Computed values

Compound	System	Theory	Remark	Result
CoCp(CO)2 adsorbed on bare Cu(111)	molecular adsorption, coverage 1.14 nm⁻²	rev-vdW-DF2	the same calculation in r2SCAN+rVV10 missed its lab check	adsorption energy (negative if bound) -0.97 eV
gas-phase reaction VCl4 + NH3 → VCl3(NH2) + HCl	-	PBE0-D3(BJ)	-	magnitude of the imaginary vibrational frequency at the first-order saddle point 801 cm^-1; TS N-H bond distance (cleaving bond) 1.327 angstrom; TS V-Cl bond distance (cleaving bond) 3.052 angstrom; Cl-H distance of the forming bond at the TS 1.501 angstrom; V-N distance of the forming bond at the TS 1.916 angstrom
gaseous CH3C(O)CHO	10 Pa in 100 Pa of N2	unimolecular rate theory on CCSD(T)//PBE0-D3(BJ)	the same calculation in ωB97M-V missed its lab check on main-group rates; faster routes may be missing	log10 of an upper bound on the summed rates of all one-step unimolecular decomposition channels in s⁻¹ at 100 °C -22.9; log10 of an upper bound on the summed rates of all one-step unimolecular decomposition channels in s⁻¹ at 200 °C -14.4; log10 of an upper bound on the summed rates of all one-step unimolecular decomposition channels in s⁻¹ at 300 °C -9.1; log10 of an upper bound on the summed rates of all one-step unimolecular decomposition channels in s⁻¹ at 400 °C -5.4; minimum possible temperature for the overall single-step unimolecular decomposition rate to reach 0.01 s⁻¹ 540 °C
2×1-reconstructed Si(001), otherwise Cl-terminated	reaction GeH2(g) → GeH2* (addition to dangling bonds; the Ge atom bridges the two sites) at the two atoms of one dimer (bare Ge and bare Ge), 2.36 nm² slab cell	r2SCAN+rVV10	-	smaller of the two new Ge–Ge bond distances in the product structure 2.41 angstrom; newly formed Ge–Ge bond length in the product (longer of two) 2.41 angstrom
monoclinic hafnium oxide	C replacing O, C relaxed away from the three-coordinate oxygen site, resembling a vacancy–interstitial complex, +4 charge state	HSE	-	on-site force constant of C along the softest direction 6.9 eV/Å²; middle eigenvalue of the on-site force-constant matrix of C 45.0 eV/Å²; maximum principal value of the onsite force-constant tensor Φii of the carbon atom 51.7 eV/Å²
CH₂C(O)CHC(CH)O adsorbed on the Ru (0001) facet	-	RPBE//rev-vdW-DF2	the same calculation in rev-vdW-DF2 missed its lab check	ΔEf (vs. CH₄(g), H₂O(g), H₂(g)) 7.39 eV
gaseous GaH3(NCMe)	NCMe: acetonitrile	PBE0-D3(BJ)	-	Ga-H internuclear separation (center-ligand) 1.562 angstrom; Ga-N internuclear separation (center-ligand) 2.145 angstrom; q(Ga) of the central atom, IAO 0.30 e; q(Ga) of the central atom from Bader analysis 1.22 e
gaseous Bi(SiH3)2⁺	singlet, cation of: bis(silyl)bismuth	ωB97X-D3(BJ)	-	center–ligand internuclear distance R(Bi–Si) 2.627 angstrom; Si–Bi–Si interatomic angle 86 deg
reaction Fe(C₆H₆)(g) → Fe(g) + C₆H₆(g)	-	r2SCAN-D4//ωB97X-D3(BJ)	not checked against measurements	BDE(0 K) 1.21 eV
bare W(110) vs. amorphous Si₃N₄ (4.3 nm⁻² NH₂, 4.3 nm⁻² NH)	initial uptake of HfCl4 after the inhibitor (dimethylamino)trimethylsilane (100 Pa; a layer with a one-molecule gap in each cell wherever it stays), precursor partial pressure 10 Pa	transition-state theory on optB88-vdW//r2SCAN+rVV10 (no better than guessing on published processes)	r2SCAN+rVV10 missed its lab check on sticking probabilities; first steps on ideal surfaces, not a film's selectivity; one patch of a glass that a learned potential made; the slab has a lower form; this approach missed its lab check on selectivity; uptake on Si3N4 may be too high; uptake on W(110) may be too high	log10 of the uptake rate ratio of W(110) to Si₃N₄ at 150 °C 0.0; log10 of the uptake rate ratio of W(110) to Si₃N₄ at 250 °C 0.0; log10 of the uptake rate ratio of W(110) to Si₃N₄ at 350 °C 0.0
strontium- and silicon-codoped wurtzite GaN, with 8.33% and 8.33% of cation sites occupied, respectively	fully relaxed, single Ga₄₀Sr₄Si₄N₄₈ SQS	r²SCAN	not checked against measurements	ε11^S (static, ⊥ c) 10.57; static dielectric constant parallel to c at constant strain, ε∥^S 12.22
Ga₂O₃ with an amorphous structure	Ga atom (bonded to 5 O; 3.80 Å from the defect) at an O vacancy holding one H (charge -1; as H on metal; the missing O was bonded to 3 Ga; nearest metals Ga at 1.5 Å, Ga at 1.7 Å, Ga at 2.2 Å, Ga at 2.9 Å and Ga at 3.4 Å)	LAK on r2SCAN geometries	such values missed their lab check; a learned potential made the glass; metals trap two of the electrons, and in HSE06 such forms are almost never as stable as charge +1; includes a lasting rearrangement of the glass	⁷¹Ga quadrupole coupling constant (C_Q) 17.1 MHz
the reaction SiClI3* → SiI3* + Cl* on Si-terminated TiSi(210) (axes b < c < a)	-	harmonic transition-state theory on optB88-vdW//rev-vdW-DF2	the same calculation in rev-vdW-DF2 missed its lab check on barriers; an earlier saddle may be higher; it probably has a faster way to split; no saddle was found on the path	log10 of the probability of reaction per surface impingement from the gas at 300 °C 0.0
bare Co(0001)	reaction Hf(NMe2)4 → C8H23HfN4* + H* (by C-H scission; Hf(NMe2)4 = tetrakis(dimethylamido)hafnium) at a full inhibitor layer of acetylacetone (enol) (bound by Hacac → C5H7O2* + ½ H2; 2.7 per nm²), less one molecule per cell,, 1.47 nm² cell, gas at 10 Pa	transition-state theory on rev-vdW-DF2//r2SCAN+rVV10	not checked against measurements; assumes that the H is carried off; with estimated vibrations	common logarithm of the net per-site reaction rate in s⁻¹ at 150 °C, competition from other reactions ignored -3.6; common logarithm of the net per-site reaction rate in s⁻¹ at 250 °C, competition from other reactions ignored -3.9; common logarithm of the net per-site reaction rate in s⁻¹ at 350 °C, competition from other reactions ignored -4.1
H₃PO₄ attack on a Si(OH)₂F-OSiH₃ cluster representing SiO₂ with Si–O bond rupture in aqueous medium	extra explicit waters: 3, etchant: 1 M, mechanism: associative	DLPNO-CCSD(T)/CBS//B3LYP-D4 plus ωB97M-V/SMD solvation	this method missed its lab check; the change with temperature is unreliable	base-10 logarithm of the per-bond Eyring rate in s⁻¹ at 80 °C and an etchant concentration of 1 mol L⁻¹ -0.9; base-10 logarithm of the per-bond Eyring rate in s⁻¹ at 160 °C and an etchant concentration of 1 mol L⁻¹ -0.4
a Si dangling bond (backed by three C) near the interface of SiO2 on the polar faces of 4H-SiC	0.8 Å into the 4H-SiC from interface 1, the Si face, (0001), of 4H-SiC against SiO2, total charge 0, reaction: Si-H + NH3 → Si-NH2 + H2	RPBE	one path at one site in one model; the bonds that change differ from those named; not checked against measurements	reaction energy (negative = exothermic) 0.06 eV